Calculated properties

Formula  Symmetry  System  Functional  Remark  Result
third transition state in the aqueous cleavage of the Si-O bond of Si(OH)2F-OH by H3PO4  -  3 further explicit waters, etchant at 1 mol/L, associative path; at this point: Si-O breaks  B3LYP-D4/C-PCM  -  distance between the central Si and the leaving O 2.378 angstrom; imaginary frequency magnitude 143 cm-1
I41/amd TiO2 (anatase) as a freestanding (001) slab 6 cation layers thick  -  2×2 cell, with 1 × (O replaced by 2 Cl) on each face per 57 Å² cell  r²SCAN+rVV10  not checked against measurements; the k-mesh can miss a band edge  electron affinity from the bulk CBM, averaged over both surfaces 6.00 eV
first transition state in the aqueous oxidation of the Si-H bond of Si(GeH3)2(OH)-H (a cluster model of SiGe) by H2O2  -  3 further explicit waters, etchant at 1 mol/L, multistep oxidation; at this point: Si-O forms and H transfer  B3LYP-D4/C-PCM  -  distance between the central Si and the leaving H 1.534 angstrom; imaginary frequency magnitude 224 cm-1; Si···O distance for the bond being formed 2.000 angstrom; bond angle between the attacking and departing groups 174 degrees
polar Pca2₁ phase of HfO2 with 3.12 cat.% Al and 3.12 cat.% Nb  -  fully relaxed, single Hf30AlNbO64 SQS  r²SCAN+rVV10  not checked against measurements  a lattice parameter 5.230 angstrom; unit-cell edge b 5.000 angstrom; cell parameter c 5.033 angstrom
PtAg3  Pm-3m, cubic  -  RPBE  not checked against measurements  ρ₀ × λ, isotropic constant electron mean free path 11.2 ×10⁻¹⁶ Ω m²
Ta2O5 (amorphous)  -  reaction Ta-O + H2O → Ta-OH + H-O of one molecule with one Ta-O bond, single typical site: bond length 1.81 Å, Ta under attack with 5 O neighbors, departing O with 2 Ta neighbors and a bond angle of 141°  r²SCAN+rVV10  a learned potential made the glass; the attacked bond doesn't fully break  zero-point correction to ETS, with the free gas and the empty glass as reference 0.02 eV; zero-point energy correction to the reaction energy (relative to the free gas and the empty glass) 0.11 eV
amorphous Ga-Zn oxide (Ga:Zn = 2:1)  -  Zn atom (bonded to 4 O; 3.03 Å from the defect) at an O vacancy (charge +2; the missing O was bonded to 2 Ga and 2 Zn; nearest metals Ga at 1.8 Å, Zn at 2.3 Å, Zn at 2.6 Å, Ga at 2.6 Å and Zn at 3.0 Å)  HSE06 on r²SCAN geometries  such values missed their lab check; a learned potential made the glass; includes a lasting rearrangement of the glass  C_Q (e²qQ/h) of ⁶⁷Zn -21.7 MHz
Si(100)-(2×1), with one NH2 and one H on each dimer, and every NH2 on the same side of the row  -  band of the symmetric N-H stretch of weakly hydrogen-bonded NH2 bonded to Si (one mode per cell) at the reacting site after the step N-H* + MoO2Cl2 → N-MoO2Cl* + HCl, 1.2 nm² cell  DFT (PBEsol)  the product may have lower forms  bond length averaged over the stretching bonds 1.022 angstrom
amorphous Ga-Zn oxide (Ga:Zn = 1:2)  -  O vacancy (charge +1; the missing O was bonded to 1 Ga and 2 Zn; nearest metals Ga at 1.7 Å, Zn at 2.0 Å, Zn at 2.3 Å, Ga at 3.2 Å and Ga at 3.5 Å)  HSE06 on r²SCAN geometries  not checked against measurements; a learned potential made the glass; this form is never the stable one in HSE06  rms width of the whole ESR spectrum from In, Ga and H hyperfine coupling 74.5 mT; rms EPR linewidth ΔB_rms (whole pattern, In, Ga and H hyperfine structure, top-contributing nucleus left out) 0.8 mT; PR_spin (fraction of cell, ≈160 atoms) 0.039
alpha-quartz SiO2  P3_221, trigonal  Zr_Si–C_Si center, charge 0, C1 symmetry, local vibrational mode: the 2nd highest of 5, mainly a stretch of O-C, in a phonon gap  RPBE at r²SCAN's lattice  its lab check passed, but had no case like this; the structure may be metastable in r2SCAN  vibrational frequency in the harmonic approximation 975 cm-1
CH3N(C)CH2* → CH3NC* + CH2* on Al/Co-terminated CoAl(110)  -  -  RPBE//rev-vdW-DF2  not checked against measurements  energy change of the surface reaction, each species adsorbed on its own -0.17 eV
aqueous cleavage of the Sn-O bond of Sn(OH)3-OZn(OH)(H2O)2 (a cluster model of an oxide of In, Ga, Zn or Sn, such as IGZO or ITO) by H3PO4  -  3 extra explicit H2O, [etchant] = 1 M, incoming ligand coordinates to the metal first  ωB97M-V/SMD//B3LYP-D4  this method missed its lab check; in ωB97M-V/SMD it lies below a neighboring minimum, so is no barrier from that side; includes the metal's uptake of water; the metal may hold too few waters; forms with a further bridge, which can be much lower, were left out  G(TS2) − G(separated reactants) for H transfer at 25 °C -110.5 kJ/mol
single As-for-Ni substitution 1.4 Å under the terminating Al plane of NiAl(100)  -  -  BEEF-vdW on rescaled rev-vdW-DF2 geometries  the same calculation in rev-vdW-DF2 missed its lab check on pure metals; the clean slab may be magnetic; metastable, as the impurity lies over 1 eV lower away from the site  formation energy of substitutional As on the Ni site relative to AsH3(g) − 3/2 H2(g) and ferromagnetic Ni(s) 1.70 eV
beta-Si3N4  P6_3/m, hexagonal  Vac_N–C_Si center, q = +1, point group Cs  PBEsol at r²SCAN's lattice  -  average distance between the defect C atom and 3 neighboring N atoms 1.392 angstrom
surface reaction chd(ads) → cyclo[CH2CHCHCHCHCH](ads) + H(ads) on Ru(0001)  -  chd: 1,3-cyclohexadiene  harmonic transition-state theory on optB88-vdW//rev-vdW-DF2  the same calculation in rev-vdW-DF2 missed its lab check on barriers  log10(kf/s⁻¹) at 200 °C 13.0; log10(kf/s⁻¹) at 300 °C 13.1; log10(kf/s⁻¹) at 400 °C 13.1; lg(k_rev/s⁻¹) at 300 °C, site-normalised, unit coverages 5.8; log₁₀ of the surface reaction probability per collision from the gas phase at 300 °C 0.0
zinc and titanium co-doped GaN, hexagonal BN-like polymorph with planarity enforced, 16.7% and 16.7% of cation sites respectively  -  fully relaxed, single Ga32Zn8Ti8N48 SQS  r²SCAN+rVV10  -  CN_eff(N) 3.8; average length of bonds to N 1.970 angstrom
a-InGaZnO4 cooled at a rate of 270 × 10¹² K/s  -  O atom (bonded to 1 In and 2 Ga at 1.83 to 2.17 Å), quenched sample no. 6, free of defects  HSE06 on r²SCAN geometries  such values missed their lab check; a learned potential made the glass  C_Q(¹⁷O) 4.61 MHz
amorphous oxide with a metal composition of In:Ga:Zn = 3:1:2  -  In atom (bonded to 5 O; 2.53 Å from the defect) at an O vacancy holding one H (charge +1; as H on metal; the missing O was bonded to 3 In and 1 Zn; nearest metals Zn at 1.8 Å, In at 2.1 Å, In at 2.5 Å, In at 2.6 Å and Zn at 3.6 Å)  DFT (r2SCAN)  not checked against measurements; a learned potential made the glass; without the cell's charged background, about 0.2 eV higher per unit of positive charge; with the core hole its sign may differ  In 1s binding energy shift in the initial-state approximation, relative to the In mean in the pristine film 0.06 eV; initial-state contribution to the In 1s binding energy shift, referenced to the same atom with no defect present 0.25 eV
V_O near the a-HfO2/a-InGaZn4O7 interface  -  at a depth of 2.9 Å in amorphous InGaZn4O7 from interface 2, with 1 Ga and 3 Zn nearest neighbors  hybrid DFT (HSE06)  one site in one model; one charge is only metastable; the glass itself may hold the carrier; this method missed its lab check; includes rebonding  charge transition level above the a-InGaZn4O7 VBM for 0 → +1, at the fixed geometry of the initial charge state 1.64 eV; relaxation energy after the vertical transition from charge 0 to +1 1.14 eV; offset ΔQ of the potential energy minima in the configuration coordinate diagram, +1/0 9.1 amu^½ Å
amorphous In-Ga oxide (In:Ga = 3:1)  -  O atom (bonded to 3 In; to 4 In without the defect; 3.07 Å from the defect) at an O vacancy holding two H (charge +2; as one H on metal and a hydroxyl; the missing O was bonded to 3 In; nearest metals In at 1.8 Å, In at 2.2 Å, In at 2.3 Å, In at 3.7 Å and In at 3.7 Å)  HSE06 on r²SCAN geometries  such values missed their lab check; a learned potential made the glass; the sign means little, as η is near 1  C_Q(¹⁷O) 3.07 MHz
reaction 6 Al(CH3CH(CH2)CH3)3(g) + 1/2 [ScI3]2(g) → Al3Sc(s) + 3 Al(CH3CH(CH2)CH3)2I(g) + 12 CH3C(CH2)CH3(g) + 6 H2(g)  -  -  r²SCAN+rVV10//rev-vdW-DF2  this method missed its lab check, putting depositions too far uphill  electronic energy change of the reaction, ΔE 9.25 eV; reaction free energy at 200 °C with each gas at 1 bar -2.73 eV; reaction free energy at 300 °C with each gas at 1 bar -4.86 eV; reaction free energy at 400 °C with each gas at 1 bar -7.00 eV
adsorption structure of PH3 on bare, non-hydroxylated β-Ga2O3(010)  -  associative (non-dissociative) adsorption at 0.73 nm⁻²  HSE06-D3//r²SCAN+rVV10  not checked against measurements; the surface is metastable, as it has a lower form  E_ads (negative for stable adsorption) -1.28 eV
free-standing (112) slab of tetragonal (P42/nmc) HfO2 with 8 cation layers  -  top and bottom surfaces each with 1 × (3 O removed, 2 N put in their place) per 36 Å² in-plane cell, indices in the 3.6 × 3.6 × 5.2 Å basis  LDA on r²SCAN+rVV10 geometries  not checked against measurements; the film left that phase as it relaxed, and what it became depends on the search  slab excess energy over the bulk crystal and isolated NH3 and H2O at 0 K, divided by the combined area of both faces 3.691 J/m^2; E_rel w.r.t. bulk monoclinic P21/c, NH3(g) and H2O(g) at 0 K 1161.9 meV per cation; substitution energy relative to the bare film per 3 O replaced with 2 N, with NH3 as reactant and H2O as product (negative if favourable) 4.038 eV; abs(E_vac(top face) − E_vac(bottom face)) 0.02 eV
wurtzite ZnO  P63mc  C on Zn's site, charge +2, C relaxed off the site, no free-carrier scattering, 1e20 defects/cm³  PBEsol (partly with r²SCAN force constants) + T-matrix and Boltzmann transport  the same calculation in r2SCAN missed its lab check on dopants that give free carriers; the defect's scattering is probably a little low; the longest shear waves are probably too slow; rough, as an atom is too loosely held to be harmonic  average phonon-defect scattering rate at 0.5 THz due to force-constant changes only 0.47 ns⁻¹; average phonon-defect scattering rate at 1 THz due to force-constant changes only 23 ns⁻¹
*MoOF → *MoF + *O on Mo(110) predosed with carbon to 8.9 atoms nm⁻²  -  slab area 1.12 × 10⁻¹⁴ cm² per cell  RPBE//rev-vdW-DF2  this method puts whole depositions too far uphill; the surface itself rearranges; the layer rearranges into a higher form than its reference, and a lower one may exist; an adsorbed state may be short-lived; the layer has a lower arrangement that the search missed; may include a further rebuilding of the surface  energy change of the surface reaction, each species adsorbed on its own -1.13 eV
bare Al(111)  -  C atom (bonded to 3 H and N; one of 2 alike) of intact adsorbed SiMe3(NMe2), coverage 0.91 per nm²  RPBE ΔSCF on r²SCAN+rVV10 geometries  not checked against measurements; the hole is probably overscreened in this small cell  C 1s binding energy plus the adsorbate-free surface's work function, minus the 1s binding energy of C bonded to 3 H and one N in gas-phase Me3SiNMe2 -0.74 eV
single Nb atom adsorbed on unsupported monolayer h-BN with an O-substituted B vacancy (3 rim sites occupied by O)  -  -  HSE06+rVV10 on r²SCAN+rVV10 geometries  not checked against measurements; a trap on the path costs more to leave; assumes that the spin changes freely  permeation barrier across the sheet, referenced to the landing site 1.48 eV
CHCC(ads) → CH(ads) + C2(ads) on Al3Ta(110) with Al termination  -  -  harmonic transition-state theory on optB88-vdW//rev-vdW-DF2  the same calculation in rev-vdW-DF2 missed its lab check on barriers  log10(kf/s⁻¹) at 200 °C -7.2; log10(kf/s⁻¹) at 300 °C -3.6; log10(kf/s⁻¹) at 400 °C -1.1; lg(k_rev/s⁻¹) at 300 °C, site-normalised, unit coverages 6.8
an isolated pair of neutral Sc and Nb atoms  -  lowest electronic state found, relative to the separate atoms  scalar-relativistic ωB97M-V  not checked against measurements  E_int at R = 1.2 Å 46.15 eV; E_int at R = 1.3 Å 28.17 eV; E_int at R = 1.4 Å 16.49 eV; E_int at R = 1.5 Å 9.009 eV; E_int at R = 1.6 Å 4.386 eV; E_int at R = 1.8 Å 0.298 eV
gaseous Si(O)HBr  -  name: bromohydridooxosilicon  binary-encounter-Bethe (BEB) theory on Hartree-Fock orbitals with an ωB97M-V threshold  not checked against measurements  total electron-impact ionization cross section at 100 eV 8.05 Å²; total electron-impact ionization cross section at 200 eV 6.33 Å²; total electron-impact ionization cross section at 500 eV 3.68 Å²; total electron-impact ionization cross section at 1000 eV 2.22 Å²
coincidence interface of Mo(110) with N-terminated WC-type TaN(0001)  -  lattices matched 15:14 by surface cells, in-plane rotation 0.4°, TaN lattice strained to fit by 1.4% and -0.7%  RPBE  not checked against measurements; an idealized interface  work of separation for cleavage within the Mo, with its interfacial layer left attached 5.21 J/m^2
Pt self-adatom on Pt(100)  -  -  r²SCAN+rVV10  this method missed its lab check on metal adatoms  E_ads (vs. isolated atom, negative = bound) -5.716 eV